RPBE ΔSCF on r²SCAN+rVV10 geometries predicts that a Mg atom (bonded to 5 C, and to 2 Ni and Al of the surface) of adsorbed MgCp2 (with a ligand detached from its metal) on NiAl(110) (clean surface) (adsorbate coverage of 1.08 per nm²) (remark: not checked against measurements; partly dissociated, with a bond stretched by over 18%) has a core-level Mg 2p3/2 binding-energy shift (relative to Mg bonded to 10 C in gaseous MgCp2, after adding the adsorbate-free surface's work function) of -1.54 eV.
HSE06 ΔSCF on r²SCAN+rVV10 geometries gives a Mg atom (bonded to 10 C, and to O of the surface) of intact adsorbed MgCp2 on β-Si₃N₄(0001) surface with 6.0 OH and 6.0 NH groups per nm² (adsorbate coverage of 0.67 per nm²) (remark: not checked against measurements; the surface is metastable, as it has a lower form) a Mg 2p3/2 BE shift referenced to Mg bonded to 10 C in the free bis(cyclopentadienyl)magnesium molecule of -0.23 eV.